DFT results

Q: What does MACE-MPA-0+D3(BJ) (machine-learned potential) give for Sc$_2$InAlN$_4$(110) surface (#123) (4.4 Å slab)?
A: The surface energy γ is 1.31 J m⁻².